Simulation summary

When AlGaK2O4 (space group I-4, #82) is calculated with HSE, the theoretical band gap is 5.45 eV.